Computed values

Formula & Symmetry & System & Method & Remark & Result \\
\hline
interstitial H atom near the interface of a Si$_{3}$N$_{4}$ layer on Si(111) & - & distance to interface 2 = 3.1 Å, in a-Si$_{3}$N$_{4}$, CN(Si) = 2 at q = +1, CN(Si) = 1 at q = -1 & TASK & one site in one model; a metastable level in HSE06; the H stays a proton, with its electrons on the stack's own atoms; not converged with the cell's size; its depth differs with its charge; the same calculation in HSE06 missed its lab check & E(0/-1) − E$_{V}$, with E$_{V}$ of Si 0.30 eV \\
amorphous In-Ga-Zn-O (In:Ga:Zn = 2:1:2) & - & O atom (bonded to 2 In and 2 Zn; 2.80 Å from the defect) at an O vacancy (charge +2; the missing O was bonded to 2 In, 1 Ga and 1 Zn; nearest metals Ga at 2.1 Å, Zn at 2.4 Å, In at 2.4 Å, In at 2.7 Å and Ga at 3.0 Å) & DFT (r2SCAN) & such values missed their lab check; a learned potential made the glass; includes a lasting rearrangement of the glass & C_Q(¹⁷O) -2.21 MHz; quadrupole asymmetry parameter η 0.55 \\
P-4m2 phase of GaAlAs$_{2}$ in which tellurium substitutes for 6.25% of the arsenic atoms (1.4×10²¹ dopants per cm³) & - & non-SOC calculation, ordered alloy host at its undoped r2SCAN lattice constants, periodic neutral impurity array & TASK on r2SCAN geometries & the same calculation in HSE06 missed its lab check & theoretical E$_{g}$(doped) − E$_{g}$(undoped), taken between host-like band edges 0.007 eV \\
monoclinic HfO2 & P21/c & C on O's site next to Lu on Hf's site, charge +2, spin 1/2, on the O site with 3 Hf at a mean 2.08 Å, about C1 symmetry, nucleus: O with 1 C at 1.41 Å and 3 Hf at 2.22 to 2.53 Å, 1.41 Å from the atom with the most spin & hybrid DFT (HSE06) & - & Fermi contact hyperfine coupling a$_{iso}$ of ¹⁷O -9.38 MHz; axial component of the ¹⁷O hyperfine tensor, (A∥ − A$_{iso}$)/2 -14.3 MHz; C$_{Q}$(¹⁷O) -7.73 MHz; η 0.57; spin-up minus spin-down electron count in the atom's Voronoi cell 0.087 electrons; s-orbital spin population in the atom's PAW sphere 0.001 electrons \\
clean RuO$_{2}$(110) surface with an adsorbed Pd_6 cluster & - & lowest-lying isomer found, unreacted with the support & RPBE & the same calculation in r2SCAN+rVV10 missed its lab check; the slab's magnetism may be an artefact; this method wrongly makes the bulk metal magnetic & excess energy per atom relative to the bulk metal 0.84 eV \\
m-ZrO$_{2}$ & - & Sb substituting for Zr (Sb$_\text{Zr}$), net magnetization 1 μB (q = 0), 0 μB (q = -1) & hybrid DFT (HSE06) & one charge is never the lowest (negative U); the host also self-traps holes; such energies were too low in their lab check & vertical luminescence energy for valence-band hole capture, initial defect charge -1 1.68 eV; vertical hole photoionization energy of the defect in charge state 0 3.97 eV \\
reaction Ni(CH2CHCH2)(Cp)* → Ni(CH2CHCH)(Cp)* + H* on Ni-terminated δ-Ni2Si(100) (axes b < a < c) precovered with 4.8 I per nm² & - & 1.05 nm² surface supercell & r2SCAN+rVV10//rev-vdW-DF2 & the same calculation in rev-vdW-DF2 missed its lab check on clean surfaces' barriers; the barrier may be too high, as the path starts above the reactants' lowest state; the layer rearranges into a higher form than its reference, and a lower one may exist & barrier height from the adsorbed reactant to the transition state 1.24 eV; transition-state energy relative to the gas-phase reactant 0.25 eV \\
cubic BAs & F$\bar{4}$3m & Mo substituting for B (Mo$_\text{B}$), charge state q = 0, spin S = 1/2, defect density 1×10²⁰ cm⁻³ & HSE06 (partly with r2SCAN force constants) + T-matrix and Boltzmann transport & the same calculation in r2SCAN missed its lab check; leaves out scattering by the defect's spin or reorientation; rough, as its electronic state depends on the k-points & reduction in lattice thermal conductivity at room temperature 92 %; added lattice thermal resistivity Δ(1/κ$_{L}$) at room temperature 7.2 m K/kW \\
amorphous Ga$_{2}$O$_{3}$ & - & O atom (of a hydroxyl; neighbours Ga at 1.90 Å (which has 5 O), Ga at 2.10 Å (6 O); H at 0.973 Å; 0.97 Å from the defect) at interstitial H (charge +1; as a hydroxyl; nearest metals Ga at 2.3 Å, Ga at 2.6 Å, Ga at 2.7 Å, Ga at 2.7 Å and Ga at 2.9 Å), 1 eV smearing, energy calibration from the experimental ZnO peak position & LAK with a full core hole on r2SCAN geometries & not checked against measurements; a learned potential made the glass & peak absorption cross section at the oxygen K edge (1st peak out of 2) 1.88 Mb; cross section at the 2nd of 2 maxima in the O K-edge NEXAFS 1.05 Mb \\
Si-terminated PtSi(011) (axes b < a < c) precovered with 5.1 H per nm² with one more adsorbed H atom & - & 1.58 nm² surface supercell & RPBE//rev-vdW-DF2 & the same calculation in rev-vdW-DF2 missed its lab check on clean surfaces & E$_{f}$ [reference species: H$_{2}$(g)] 0.21 eV; change in E$_{ads}$ with respect to the pristine surface (positive = less strongly bound) 0.80 eV \\
Ga1 N1 & - & Si substituting for Ga complexed with Be substituting for Ga (Si$_\text{Ga}$–Be$_\text{Ga}$), charge 0, Cs symmetry, local vibrational mode: the 2nd highest of 9, mainly a stretch of N-Si & DFT (r2SCAN) & may lie within the host's longitudinal optical band & ²⁸Si→³⁰Si isotope shift of the harmonic frequency for the defect's Si atom -2.1 cm^-1; harmonic wavenumber shift Δν for ¹⁵N-for-¹⁴N substitution at one nitrogen atom 1.78 Å from the defect's silicon -13.0 cm^-1 \\
tetragonal Mg1 Se2 Zn1 & P$\bar{4}$m2 & interstitial As atom (As$_\text{i}$), ordered alloy & hybrid DFT (HSE06) & - & minimum As–Zn interatomic distance in charge state +1 2.36 angstrom; minimum As–Zn interatomic distance in charge state 0 2.36 angstrom; minimum As–Zn interatomic distance in charge state -1 2.33 angstrom \\
Ti on Si's site near the interface of HfO2/SiO2 on Si0.75Ge0.25(001) strained to Si & - & 3.2 Å into the Si0.75Ge0.25 from interface 1, the upper (001) face of Si0.75Ge0.25 against SiO2 & TASK & one site in one model & thermodynamic charge-state transition energy (0/-1) from the valence band top of Si$_{0.75}$Ge$_{0.25}$ 0.55 eV \\
amorphous In$_{2}$O$_{3}$ & - & O atom (bonded to 3 In at 2.05 to 2.21 Å), defect-free quenched configuration #7 & DFT (r2SCAN) & such values missed their lab check; a learned potential made the glass & C_Q(¹⁷O) -5.17 MHz; quadrupole asymmetry parameter η 0.55 \\
polar o-HfO$_{2}$ with 6.25% of the cations replaced by Nd and 1.56% of the O sites left vacant as compensation & - & (111)-oriented film at -2% epitaxial strain, biaxial, one Hf$_{30}$Nd$_{2}$O$_{63}$ special quasirandom structure, uniform switching through the Pbcm phase, oxygen ions passing through the cation planes & HSE06 on r2SCAN+rVV10 geometries & 4f levels left out & theoretical electronic band gap (at the transition state) 4.9 eV \\
alpha-Al$_{2}$O$_{3}$ & R$\bar{3}$c & Zr substituting for Al complexed with C substituting for Al (Zr$_\text{Al}$–C$_\text{Al}$), charge -1, spin 1/2, about C1 symmetry, nucleus: O with 3 Al at 1.76 to 1.84 Å, 2.49 Å from the atom with the most spin & DD-PBE0 on HSE06 geometries & this charge is never the stable one & Fermi contact hyperfine coupling a$_{iso}$ of ¹⁷O -40.9 MHz; axial component of the ¹⁷O hyperfine tensor, (A∥ − A$_{iso}$)/2 -7.06 MHz; C$_{Q}$(¹⁷O) 2.68 MHz; spin-up minus spin-down electron count in the atom's Voronoi cell 0.044 electrons \\
a-Ga-Zn-O (cation ratio Ga:Zn = 1:5) & - & O atom (bonded to 4 Zn; 2.99 Å from the defect) at an O vacancy holding one H (charge -1; as H on metal; the missing O was bonded to 4 Zn; nearest metals Zn at 1.9 Å, Zn at 2.0 Å, Zn at 2.1 Å, Zn at 2.2 Å and Zn at 3.4 Å) & LAK on r2SCAN geometries & such values missed their lab check; a learned potential made the glass; it may ionize in a larger cell; metals trap two of the electrons, and in HSE06 such forms are almost never as stable as charge +1 & C_Q(¹⁷O) 1.93 MHz \\
bare TiN(100) & - & ordered monolayer of the carboxylic acid C12H22O2 (R-COOH → RCOO* + ½ H2, R = undec-10-enyl), 3.74 molecules per nm², 1 per cell & rev-vdW-DF2 & - & number of gauche defects in the tails 0 per cell; mean number of surface anchoring bonds 2 per molecule; bond length ⟨r(O_mol–Ti_surf)⟩ 2.08 angstrom \\
trigonal N1 Ta2 & P$\bar{3}$m1 & freestanding NW (wire axis ∥ [2$\bar{1}$$\bar{1}$0], D = 0.81 nm), 12 atoms per unit cell, composition Ta$_{8}$N$_{4}$ & RPBE on rescaled r2SCAN geometries & - & max. site magnetic moment 0.36 Bohr magnetons; algebraically smallest magnetic moment on any atom (largest moment defined as positive) -0.14 Bohr magnetons; sum of local magnetic moments per 12-atom cell 0.07 Bohr magnetons \\
hexagonal B2 Nb1 & P6/mmm & V_Nb–O complex, O coordinated by 2 B & r2SCAN+rVV10 on rescaled r2SCAN geometries & not checked against measurements; the real crystal is probably full of vacancies, unlike this ideal one & E$_{b}$ of interstitial O to the vacancy (no ZPE, E$_{b}$ > 0 for attraction) 1.29 eV; E$_{b}$(O–vacancy) for interstitial O (positive = bound, incl. r²SCAN ZPE) 1.31 eV \\
nitrogen on the oxygen site near the interface of a-SiO$_{2}$ on a-InGaZnO$_{4}$ & - & 6.5 Å into the a-InGaZnO$_{4}$ from interface 1 & TASK & one site in one model; the glass itself may hold the carrier; includes a wider rearrangement of the stack; a lower state of another sort isn't counted; an unsure charge correction; the same calculation in HSE06 missed its lab check & thermodynamic transition level ε(+5/+4) relative to the valence band maximum of amorphous InGaZnO$_{4}$ 0.99 eV \\
(CH3)2NNH2 adsorbed on Ir(111) precovered with 1.9 (MeCp) per nm² & - & 1.61 nm² cell & r2SCAN+rVV10//rev-vdW-DF2 & the same calculation in rev-vdW-DF2 missed its lab check on clean surfaces; the clean surface's cell may differ in width & change in E$_{ads}$ with respect to the pristine surface (positive = less strongly bound) 0.63 eV \\
ionization equilibrium [Mg(C$_{6}$H$_{5}$O$_{7}$)(H$_{2}$O)$_{3}$]⁻ ⇌ H⁺ + [Mg(C$_{6}$H$_{5}$O$_{7}$)(OH)(H$_{2}$O)$_{2}$]²⁻ in water & - & ligand, in any protonation state: citrate & ωB97M-V/SMD//B3LYP-D4 with no outer waters and a literature proton hydration energy & this method missed its lab check; the method's mean absolute error on like measurements is 4.1 log units & pKa value at 25 °C 13.2; standard molar Gibbs energy of reaction at 25 °C 75.1 kJ mol⁻¹ \\
a single In adatom on bare α-quartz SiO2(0001), closed by siloxane bridges & - & - & rev-vdW-DF2 & the same calculation in r2SCAN+rVV10 missed its lab check on metal adatoms & adsorption energy referenced to the isolated gas-phase atom (negative if bound) -0.266 eV \\
amorphous In-Ga-Zn oxide (In:Ga:Zn = 1:3:6) & - & Zn atom (bonded to 3 O; to 4 O without the defect; 1.36 Å from the defect) at an O vacancy with one H 4.2 Å away (charge -1; as H on metal; the missing O was bonded to 1 Ga and 3 Zn; the metals nearest to the vacant site are Zn at 1.4 Å, Zn at 1.4 Å, Zn at 1.6 Å, Zn at 3.4 Å and Zn at 3.4 Å) & DFT (r2SCAN) & such values missed their lab check; a learned potential made the glass; metals trap two of the electrons, and in HSE06 such forms are almost never as stable as charge +1 & ⁶⁷Zn quadrupole coupling C_Q (eQV_zz/h) 13.3 MHz; quadrupole asymmetry parameter η 0.70 \\
gas-phase reaction of the precursor Ru(cod)(CO)$_{2}$ with the co-reactant CH$_{4}$, giving RuH(CH$_{3}$)(cod)(CO)$_{2}$ by oxidative addition & - & cod: 1,5-cyclooctadiene & PW6B95-D3(BJ)//ωB97X-D3(BJ) & the same calculation in ωB97M-V missed its lab check on activation energies & enthalpy of activation at 298 K (singlet pathway, from separated reactants) 75.8 kJ mol⁻¹ \\
pristine Ag(111) & - & ordered monolayer of the amine C12H27N (R-NH2 → RNH2*, R = dodecyl), 4.63 molecules/nm², 1 per cell & rev-vdW-DF2 & this kind of calculation missed its lab check; such changes were mostly too negative & overlayer-induced change in work function ΔW -2.45 eV \\
Si(111) with hydrogen termination & - & reaction GeH3SiH3(g) + H* → GeH3* + SiH4(g) (exchange with a surface group; the molecule's Ge atom gives one of its own H atoms to the leaving group, and takes the surface's) at a surface Si atom, 1.15 nm² surface cell & r2SCAN+rVV10 & - & ΔZPE (adsorbed reactants → transition state) -0.06 eV; zero-point energy correction to the transition-state energy relative to the separated reactants -0.05 eV; zero-point energy correction to the adsorption energy before reaction 0.02 eV; ZPE(separated products) − ZPE(separated reactants) -0.02 eV \\
a-In-Ga-O (cation ratio In:Ga = 1:5) & - & O atom (bonded to 1 In and 2 Ga; 3.91 Å from the defect) at interstitial H (charge +1; as a hydroxyl; nearest metals Ga at 2.3 Å, Ga at 2.6 Å, Ga at 2.8 Å, Ga at 2.8 Å and Ga at 2.8 Å) & DFT (r2SCAN) & such values missed their lab check; a learned potential made the glass & C_Q(¹⁷O) 6.85 MHz; quadrupole asymmetry parameter η 0.54 \\
reaction AlH3(N(CH3)3)* → AlH3* + N(CH3)3* on Al/Sc-terminated Al3Sc(111) precovered with 2.5 Me-amd per nm² & - & 2.03 nm² cell, Me-amd: N,N'-dimethylacetamidinate & optB88-vdW//rev-vdW-DF2 & the same calculation in rev-vdW-DF2 missed its lab check on clean surfaces' barriers; the layer rearranges into a higher form than its reference, and a lower one may exist; it may split as it lands; only an estimate, as no saddle converged & barrier height from the adsorbed reactant to the transition state 0.55 eV \\
β-Si3N4(0001) with 6.0 OH and 6.0 NH per nm² & - & band of the O-H stretch of hydrogen-bonded OH bonded to Si (the higher in wavenumber of 2 such; 2 modes per cell) at the reacting site after the step O-H* + Hf(NMe2)4 → O-Hf(NMe2)3* + HNMe2, 1.5 nm² cell & r2SCAN+rVV10 & the product may have lower forms & average length of the stretching bonds 0.976 angstrom; bond-projected interatomic force constant in Cartesian coordinates 42.1 eV/Å²; hydrogen-bonded H···N separation 1.95 angstrom \\
amorphous InGaZnO$_{4}$ & - & Zn atom (bonded to 4 O; 3.87 Å from the defect) at an O vacancy holding two H (charge 0; as one H on metal and a hydroxyl; the missing O was bonded to 3 In; nearest metals In at 2.0 Å, In at 2.2 Å, In at 2.3 Å, Zn at 3.0 Å and In at 3.2 Å) & DFT (r2SCAN) & not checked against measurements; a learned potential made the glass; includes a lasting rearrangement of the glass; with the core hole its sign may differ & initial-state Zn 1s core-level shift (CLS) from the mean Zn binding energy in the defect-free film 0.16 eV; initial-state Zn 1s core-level binding energy shift relative to the same atom in the defect-free structure 0.11 eV \\